{"compound": "tetragonal Sc2Pt8As", "space_group": "P4/mmm, tetragonal", "method": "r2SCAN", "lattice constant a [Å]": 3.982, "lattice constant c [Å]": 11.13}
{"compound": "NbPd2", "space_group": "Immm", "system": "Mn substituting for Pd, 10% Mn", "method": "PBEsol", "lattice constant a [Å]": 2.777, "lattice constant b [Å]": 3.929, "lattice constant c [Å]": 8.357, "mean distance from the doped site to its 12 nearest neighbours [Å]": 2.764, "change in volume per atom [%]": -0.403}
{"compound": "monoclinic Ba6Ag5Ga", "space_group": "C2/m, monoclinic", "method": "r2SCAN", "lattice constant a [Å]": 10.03, "lattice constant b [Å]": 17.28, "lattice constant c [Å]": 5.761}
{"compound": "rhombohedral Bi2Te3", "space_group": "R3m, rhombohedral", "method": "HSE06+D3", "lattice constant a [Å]": 4.360, "lattice constant c [Å]": 31.95, "density [g/cm³]": 7.585, "mean distance to the nearest neighbour [Å]": 3.083, "mean spacing of the layers [Å]": 10.65, "experiment": "Bi2Te3 (hexagonal, R-3m): density = 7.859 g/cm³ (298 K)"}